CoAgPtNiAl4 [Pmm2], 2 + 2 superlattice
functional: rVV10
density of states within about 0.4 eV of the Fermi level: 0.421 states/eV per atom

W-Rh-Co compound W₂RhCo [P4/mmm]
functional: BEEF-vdW
density of states within about 0.4 eV of the Fermi level: 0.723 states/eV per atom

HfTiBr₃Cl₃ [P31m], (1+1) SL
functional: EV93
density of states within about 0.4 eV of the Fermi level: 0.455 states/eV per atom

erbium iridium silicide (ErIrSi₃) [I4mm]
functional: r2SCAN
density of states within about 0.4 eV of the Fermi level: 0.740 states/eV per atom
spin polarisation near the Fermi level: -66.17 %
largest spin moment on one atom: 2.566 μB

CaCoAuSi2 [I-4m2]
functional: r2SCAN
density of states within about 0.4 eV of the Fermi level: 0.390 states/eV per atom
spin polarisation near the Fermi level: -4.38 %
largest spin moment on one atom: 1.442 μB

Ti-Al-Sn compound Ti₆AlSn [P3̄m1], (2+2) SL
functional: BEEF-vdW
density of states within about 0.4 eV of the Fermi level: 1.137 states/eV per atom

lanthanum iridium arsenide (LaIrAs) [I4₁md]
functional: vdW-DF-cx
density of states within about 0.4 eV of the Fermi level: 0.616 states/eV per atom

CoZnGe [Amm2]
functional: PBEsol
density of states within about 0.4 eV of the Fermi level: 0.582 states/eV per atom

Ta2Zr2In2AlGa [P4mm], 1 + 1 superlattice
functional: SCAN
density of states within about 0.4 eV of the Fermi level: 0.439 states/eV per atom

CoNiGa2 [P4/mmm], 2 + 2 superlattice
functional: LDA
density of states within about 0.4 eV of the Fermi level: 0.546 states/eV per atom

AuAlZn [P4/mmm], 4 + 4 superlattice
functional: r2SCAN
density of states within about 0.4 eV of the Fermi level: 0.299 states/eV per atom

Cd₂Ti₄SiC [P2/c], (2+2) SL
functional: PBEsol
density of states within about 0.4 eV of the Fermi level: 0.677 states/eV per atom